Calculated properties

Task: estimate the harmonic transition-state theory on RPBE//rev-vdW-DF2 result for I atom transfer from adsorbed SiClI3 to the Si-terminated Mo5Si3(110) surface, leaving SiClI2*.
Answer: log10(k1/s⁻¹), forward step, T = 200 °C 1.0, log10(k1/s⁻¹), forward step, T = 300 °C 3.1, log10(k1/s⁻¹), forward step, T = 400 °C 4.6, log10 of the backward rate constant in site⁻¹ s⁻¹ at 300 °C and unit coverages -0.1 and log10 γ at 300 °C, γ = reaction probability per gas-surface collision -9.5

Q: What does r²SCAN give for a pair made of a vacancy on the In sublattice and substitutional Si on the In site (V_In–Si_In) in CuAu-I ordered In0.5Ga0.5As (In and Ga in alternate (001) planes (the real alloy is mostly random), charge -1, Cs symmetry, local vibrational mode: the 2nd highest of 3) (remark: a nearby empty level may soften the modes too much)?
A: The wave number within the harmonic approximation is 339 1/cm, the harmonic vibrational frequency (64-site supercell, single k-point) is 342 1/cm and the harmonic vibrational frequency with silicon-30 substituted for the defect's silicon-28 atom is 330 1/cm.

Q: What does r²SCAN give for a pair made of H at an interstitial site and substitutional S on the As site (H_i–S_As) in GaAs (charge 0, C3v symmetry, local vibrational mode: the 3rd highest of 4, 2-fold degenerate) (remark: may lie within the host's longitudinal optical band)?
A: The wave number within the harmonic approximation is 297 1/cm, the harmonic vibrational frequency (64-site supercell, single k-point) is 301 1/cm and the vibrational frequency in the harmonic approximation with the defect's sulfur-32 replaced by sulfur-34 is 294 1/cm.

Task: estimate the r²SCAN result for cleavage on the (310) plane of C [Fd-3m] (remark: this method missed its lab check; leaves out plastic flow and lattice trapping).
Answer: Griffith fracture toughness K_Ic (min. over crack front orientations) 3.72 MPa m^0.5 and Griffith fracture toughness K_Ic (max. over crack front orientations) 3.76 MPa m^0.5

Task: estimate the r²SCAN+rVV10 result for a supported In_3 cluster on W(110) with a half-monolayer (2×1) adlayer of O in 3-fold hollows (lowest-energy 3D or upright configuration).
Answer: shortest In-In bond length in the cluster 3.05 Å, shortest interatomic distance to O in the surface 2.58 Å, net Bader charge of the cluster 0.81 e, net spin magnetisation of the cluster by Hirshfeld partitioning 0.0 μB and cluster–support adhesion energy, E_adh (gas-phase cluster fixed in the adsorbed geometry as reference, positive for binding) 4.56 eV

Task: estimate the TASK result for a Ga vacancy holding 2 added H near the Al2O3-on-GaN(0001) interface (3.4 Å deep in GaN, interface 1, Ga-face (0001) GaN/Al2O3) (remark: one site in one model; shallow levels aren't counted; includes a wider rearrangement of the stack).
Answer: lowest-energy charge state with the Fermi level at the GaN valence band edge 5 e and stable defect charge state at EF = EC of GaN -1 e

Q: What does r²SCAN + transition-state theory with a kT/h prefactor give for a Si dangling bond (three C back bonds) near the interface of SiO2 with the polar faces of 4H-SiC (0.8 Å into the 4H-SiC from interface 1, the Si face, (0001), of 4H-SiC against SiO2, total charge 0, reaction: Si-H + H′2 → Si-H′ + HH′) (remark: one path at one site in one model; an end point may not be fully relaxed; the products have a lower arrangement; the same calculation in HSE06 missed its lab check)?
A: The log10 of the ZPE-corrected reverse rate constant in s⁻¹ at 125 °C is -20.1 and the log10 of the ZPE-corrected reverse rate constant in s⁻¹ at 400 °C is -6.4.

Task: estimate the PBEsol on r²SCAN geometries result for the recoil ejection of Br from the surface of aminated monoclinic HfO2(001), with 3.8 bridging NH2 and 3.8 bridging OH per nm², then modified (NH2 replaced by Br: 2.8 per nm²) (momentum imparted along the outward normal to Br lying 0.15 Å below the uppermost atom and held to the surface by 2 Br-Hf bonds, 1.06 nm² surface cell at 0 K) (remark: not checked against measurements).
Answer: ΔE for removal of neutral Br to infinity (all atoms frozen) 5.00 eV

Q: What does rev-vdW-DF2 give for Pd-doped Cu(111)/bilayer graphene coincidence interface (1 solute per 0.66 nm², 12:13 surface-cell coincidence, twist 16.1°, graphene strain -1.5% and -1.5%) (remark: the same calculation in r2SCAN missed its lab check; an idealized interface, with no sites tried inside the graphene)?
A: The Rice–Wang ΔW_sep per solute atom (solute on the graphene fracture surface, < 0 if embrittling) is 3.21 eV.

Q: What does r²SCAN ΔSCF on r²SCAN+rVV10 geometries give for a C atom (bonded to 2 H, N and C; C-N 1.45 Å, C-C 1.53 Å) of intact adsorbed Zr(NEtMe)4 on bare Ru(0001) (coverage 0.63 per nm²) (remark: not checked against measurements; the hole is probably overscreened in this small cell; a charge-transfer final state, so the main line may lie higher)?
A: The core-level C 1s binding-energy shift (relative to C bonded to 2 H, N and C in gaseous Zr(NEtMe)4, after adding the adsorbate-free surface's work function) is 0.36 eV and the final-state (screening) part of the C 1s shift (relative to C bonded to 2 H, N and C in gaseous Zr(NEtMe)4, after adding the adsorbate-free surface's work function) is -1.37 eV.

Q: What does RPBE on r²SCAN geometries give for Hf migration by the vacancy mechanism in RuTi [Pm-3m] (on Ti's site, paired with a vacancy of Ti) (remark: not checked against measurements; activation energies built on it missed their lab check)?
A: The 3D migration barrier is 2.58 eV and the E_saddle,max (solute hops) − E_min (solute–vacancy pair) is 2.58 eV.

Q: What does r²SCAN+rVV10 give for a surface Cl atom (bonded to Ta of the adsorbate; 2.2 Å above the adsorbate-free surface's top heavy atom) beside reacted TaF5 (turned into ClF5Ta (with Cl from the slab, on Si)) on Cl-terminated Si(100)-(2×1) (one Cl per dimer atom) (adsorbed at an areal density of 0.85/nm²) (remark: other products may be lower)?
A: The surface–adsorbate Cl–Ta bond length is 2.32 Å.

Task: estimate the DLPNO-CCSD(T)/CBS//B3LYP-D4 plus ωB97M-V/SMD solvation result for HF2⁻ attack on cluster-modeled low-k organosilicate (Si(CH3)(OH)2-OSiH3) in water with Si-O bond rupture (2 additional explicit water molecules, 1 M etchant, associative mechanism) (remark: this method missed its lab check; the change with temperature is unreliable).
Answer: base-10 logarithm of the per-bond Eyring rate in s⁻¹ at 80 °C and an etchant concentration of 1 mol L⁻¹ 2.6

Task: estimate the HSE06 result for substitutional Si on the Se site (Si_Se) in alpha-GeSe (remark: a charge may not be stable; a further charge may be stable).
Answer: maximum stable charge state 2 e

Task: estimate the r²SCAN+rVV10 result for an O atom (bonded to H and C, and to Si of the surface; donating an H bond to N) of intact adsorbed MeOH on amorphous Si3N4 surface with F and NH densities of 4.3 and 4.3 nm⁻², respectively (adsorbed at an areal density of 0.86/nm²) (remark: one small patch, and a learned potential made the glass; the surface is metastable, as it has a lower form).
Answer: O-H bond distance 0.99 Å, O-C bond distance 1.44 Å, adsorbate–substrate bond distance d(O–Si) 2.01 Å, r(H···N) as hydrogen-bond donor 1.84 Å and z coordinate relative to the highest non-hydrogen atom of the slab without adsorbate 0.0 Å

Task: estimate the r²SCAN+rVV10//rev-vdW-DF2 result for the reaction cyclo[C(CH3)(Si)CHCHCHCH]* → (MeCp)* + Si* on Si-terminated HfSi(210) (axes b < c < a) (remark: not checked against measurements).
Answer: ΔE_rxn (species adsorbed separately) -0.99 eV

Q: What does r²SCAN give for a Ga atom (bonded to 5 O; 2.49 Å from the defect) at interstitial H (charge -1; as a hydroxyl; nearest metals Ga at 2.4 Å, Ga at 2.5 Å, Ga at 2.6 Å, Ga at 3.0 Å and In at 3.1 Å) in a-InGaZnO (In:Ga:Zn = 1:4:1) (remark: such values missed their lab check; a learned potential made the glass; metals trap two of the electrons, and in HSE06 such forms are almost never as stable as charge +1)?
A: The ⁷¹Ga quadrupole coupling constant (C_Q) is 14.4 MHz and the quadrupole asymmetry parameter η is 0.70.

Q: What does r²SCAN give for substitutional Fe on the Ti site (Fe_Ti) in Ti2N [P42/mnm, tetragonal] (chemical-potential range limited by precipitation of the pure elements or by vacancies forming spontaneously, without other compounds as competing phases) (remark: not checked against measurements)?
A: The heat of solution of bulk iron at the Ti-rich limit is 2.38 eV and the heat of solution of bulk iron at the N-rich limit is 0.18 eV.

Q: What does r²SCAN ΔSCF on r²SCAN+rVV10 geometries give for a C atom (in C5H7O2; bonded to H and 2 C) of the adsorbed product of the step Cu(acac)2 → Cu(acac)* + acac* on clean Al(111) (adsorbed at an areal density of 0.91/nm²) (remark: not checked against measurements; the product may have lower forms)?
A: The work-function-corrected C 1s binding energy shift vs. C with 4 bonded H neighbours in CH4 vapour (Φ of the adsorbate-free surface added) is -2.39 eV, the C 1s binding-energy shift excluding final-state relaxation, with the pre-adsorption surface work function added (reference: C bonded to 4 H in gas-phase CH4) is 1.44 eV and the final-state (FS) term of the C 1s CLS (ref. C bound to 4 H in CH4 gas, adsorbate-free surface WF added) is -3.83 eV.

Q: What does RPBE ΔSCF on r²SCAN+rVV10 geometries give for a Ge atom (bonded to 4 Cl) of intact adsorbed GeCl4 on clean TiN(100) (adsorbed at an areal density of 0.86/nm²) (remark: not checked against measurements; partly dissociated, with a bond stretched by over 18%; a 3p hole stands in for the 3d one)?
A: The work-function-corrected Ge 3d5/2 binding energy shift vs. Ge with 4 bonded Cl neighbours in GeCl4 vapour (Φ of the adsorbate-free surface added) is -5.82 eV.

Task: estimate the PBEsol + non-self-consistent spin-orbit coupling on rescaled r²SCAN geometries result for a freestanding 0.82-nm-diameter nanowire oriented along the [100] direction of HfSi2 [Cmcm, orthorhombic] (12-atom Hf4Si8 repeat unit) (remark: partly reconstructed from the ideal cut).
Answer: density of states at the Fermi level 0.715 states/(eV atom)

Q: What does r²SCAN give for an O atom (bonded to 3 Ga; 3.59 Å from the defect) at an O vacancy (charge 0; the missing O was bonded to 3 Ga; nearest metals Ga at 1.4 Å, Ga at 1.8 Å, Ga at 2.2 Å, Ga at 2.8 Å and Ga at 3.0 Å) in amorphous-phase Ga2O3 (remark: not checked against measurements; a learned potential made the glass; with the core hole its sign may differ)?
A: The O 1s BE shift (initial state only) vs. mean O BE of the defect-free film is 0.07 eV and the ΔEB(O 1s, initial state) with respect to the same site in the defect-free cell is 0.10 eV.

Task: estimate the r²SCAN-D4//ωB97X-D3(BJ) result for the gas-phase dissociative electron attachment e⁻ + Cu(MeCp)2 → Cu(MeCp) + MeCp⁻ (remark: not checked against measurements).
Answer: thermodynamic threshold (T = 0 K) 1.08 eV

Q: What does rev-vdW-DF2 give for the reaction Al(CH3)3Cl* + Cu* → Al(CH3)2Cl* + Cu(CH3)* on Al/Cu-terminated η2-CuAl(001) (axes b < c < a) (remark: this method missed its lab check)?
A: The Ea relative to separately adsorbed reactants is 0.63 eV.

Task: estimate the HSE06 ΔSCF on r²SCAN geometries result for an In atom (neighbours O at 2.08, 2.11, 2.13, 2.13, 2.38 and 2.41 Å; nearest metal Ga at 3.05 Å) in amorphous In-Ga-Zn oxide (In:Ga:Zn = 2:3:1) (defect-free, quenched sample 5) (remark: not checked against measurements; a learned potential made the glass).
Answer: EB(In 3d) − ⟨EB(In 3d, defect-free film)⟩ 0.05 eV

Task: estimate the r²SCAN+rVV10 result for a freestanding corundum-type Al2O3 (α phase, R-3c) nanosheet with (10-10) faces and a thickness of 8 cation layers (Miller indices for a 4.8 × 4.8 × 13.0 Å cell, 2×1 supercell, unpassivated, 2 Mg_Al + 1 V_O per 123 Å² cell, dopants in the central layers) (remark: not checked against measurements).
Answer: mean change on doping in the bond vectors of cation layer 1, counted from the surface, mean of both faces 0.19 Å, mean change on doping in the bond vectors of cation layer 2, counted from the surface, mean of both faces 0.22 Å, mean change on doping in the bond vectors of cation layer 3, counted from the surface, mean of both faces 0.18 Å and mean change on doping in the bond vectors of cation layer 4, counted from the surface, mean of both faces 0.11 Å

Q: What does HSE06 give for V_As near the In0.5Al0.5As/In0.5Ga0.5As(001) interface, with the In0.5Al0.5As pseudomorphic (5.1 Å deep in In0.5Al0.5As from interface 1, site coordinated by 2 Al and 2 In) (remark: one site in one model; one charge is only metastable; this method missed its lab check)?
A: The thermodynamic charge-state transition energy (+1/-1) from the valence band top of In0.5Al0.5As is 0.97 eV, the Ec − E(+1/-1), In0.5Al0.5As is 0.36 eV, the thermodynamic charge-state transition energy (0/-1) from the valence band top of In0.5Ga0.5As is 0.66 eV, the Ec − E(0/-1), In0.5Ga0.5As is -0.14 eV, the thermodynamic charge-state transition energy (0/-1) from the valence band top of In0.5Al0.5As is 0.88 eV and the Ec − E(0/-1), In0.5Al0.5As is 0.45 eV.

Task: estimate the r²SCAN ΔSCF result for an O atom (of a hydroxyl; neighbours Zn at 1.94 Å (which has 5 O), Zn at 1.97 Å (5 O); H at 0.966 Å; 0.97 Å from the defect) at interstitial H (charge -1; as a hydroxyl; nearest metals Zn at 2.3 Å, Zn at 2.4 Å, Ga at 2.7 Å, Zn at 2.9 Å and Ga at 3.0 Å) in a-InGaZnO (In:Ga:Zn = 2:1:3) (remark: a learned potential made the glass; it may ionize in a larger cell; metals trap two of the electrons, and in HSE06 such forms are almost never as stable as charge +1; without the cell's charged background, about 0.2 eV higher per unit of positive charge).
Answer: EB(O 1s) − ⟨EB(O 1s, defect-free film)⟩ 0.63 eV

Task: estimate the PBEsol ΔSCF on HSE06 geometries result for a Ge atom (bonded to 4 O at 1.65 to 1.81 Å; 1.7 Å from the defect's centre; 4.2 Å into the amorphous GeO2 from the interface) at an O dangling bond (backed by one Ge) (charge -1; 5.1 Å into the amorphous GeO2 from the interface) in a stack of GeO2-covered Ge(001) (remark: atoms' shifts narrowly missed their lab check; one small model of the interface; without the defect, a final state kept from drawing electrons into an empty level).
Answer: Ge 2p binding energy shift with respect to the same atom without the defect -1.87 eV, initial-state component of the Ge 2p CLS vs. the same atom in the defect-free cell -1.75 eV and final-state contribution to the Ge 2p core-level shift relative to the same atom without the defect -0.12 eV

Task: estimate the RPBE result for a Ta adatom on bare TiC(100) (remark: the same calculation in r2SCAN+rVV10 missed its lab check on metal adatoms).
Answer: adatom adsorption energy E_ads (gas-phase atom as zero, negative if bound) -4.955 eV

Q: What does ωB97X-D3(BJ) give for a ligand-transfer intermediate in the gas-phase reaction RuHCl(CO)3 + AlH3 → RuH2(CO)3 + AlH2Cl (S = 0, new bonds formed and old bonds not yet broken)?
A: The r_Al–Cl (bond formed during the reaction) is 2.22 Å and the Mayer bond order for the aluminum–chlorine bond established in the course of the reaction is 0.75.

Task: estimate the HSE06 on r²SCAN geometries result for the metal with the most spin at an O vacancy (charge +1) in amorphous Ga-Zn-O with Ga:Zn = 1:5 (remark: not checked against measurements; a learned potential made the glass; this method's Ga and In couplings were 30 to 70% too small in two measured radicals; the isotropic part lacks core polarization; such forms are almost never the stable ones; some sites aren't minima in HSE06; some sites have a separate and much higher structure than the next lower charge's).
Answer: site-averaged isotropic hyperfine coupling constant of ⁶⁹Ga over 17 sites where that is Ga 1408 MHz, isotropic ⁶⁹Ga hyperfine coupling, lowest of 17 sites where that is Ga 503 MHz, highest ⁶⁹Ga Fermi-contact hyperfine coupling across 17 sites where that is Ga 2111 MHz and site-to-site 1σ variation in the isotropic hyperfine coupling of ⁶⁹Ga over the 17 sites where that is Ga 538 MHz